Calculated properties

formula & symmetry & system & functional & remark & energy of formation [eV] \\
\hline
IrCuAl$_6$ & P4/mmm, #123 & point defect V$_{Ir}$ (q = 0), 32-atom cell, from the pure elements & HSE06 & doubtful: it includes the strain energy of another functional's geometry & 2.31 \\
CaTiIr2Ge & I-4m2 & neutral Ir vacancy, 25-atom cell, from the pure elements & PET-OMAD-S (machine-learned potential) & - & 2.27 \\
Pd$_4$Au$_2$Ag & P1, #1 & point defect V$_{Pd}$ (q = 0) (site 8 of 8), 28-atom cell, from the pure elements & r2SCAN & - & 1.20 \\
Hf2Zr3Sb3 & P63/mcm & neutral Sb interstitial, 32-atom cell, from the pure elements & HSE06 & doubtful: it includes the strain energy of another functional's geometry & -1.56 \\
RhPt$_2$Zn$_4$ & I4/mmm, #139 & point defect V$_{Zn}$ (q = 0), 28-atom cell, from the pure elements & PBEsol & - & 2.04 \\
ordered Ga$_{0.25}$Al$_{0.75}$P & Amm2, #38 & point defect V$_{Al}$ (q = 0) (site 2 of 2), 32-atom cell, from the pure elements & r2SCAN & - & 5.44 \\
TiSn$_2$Pt$_2$Se$_{10}$ & P3m1, #156 & point defect V$_{Sn}$ (q = 0) (site 1 of 2), 45-atom cell, from the pure elements & r²SCAN+rVV10 & - & 3.01 \\
ordered Sn$_{0.5}$Ge$_{0.5}$S$_{0.5}$Se$_{1.5}$ & C2/m, #12 & point defect Sn$_{S}$ (q = 0), 24-atom cell, from the pure elements & r²SCAN+D3(BJ) & doubtful: a label or description may not fit the structure that was computed & 1.19 \\
Hf$_2$TiNbSi$_8$ & C222, #21 & point defect Nb$_{Hf}$ (q = 0), 36-atom cell, from the pure elements & optPBE-vdW & doubtful: it includes the strain energy of another functional's geometry & -0.23 \\
Zr$_6$IrSb$_2$ & P31m, #157 & point defect Sb$_{Zr}$ (q = 0) (14-fold site), 27-atom cell, from the pure elements & LDA & doubtful: it includes the strain energy of another functional's geometry & 0.65 \\
YPdGa2 & Cmcm & neutral Pd vacancy, 32-atom cell, from the pure elements & WC & doubtful: it includes the strain energy of another functional's geometry & 2.64 \\
cubic CsCdCl3 & Pm-3m & neutral Cs vacancy, 40-atom cell, from the pure elements & r2SCAN & - & 6.11 \\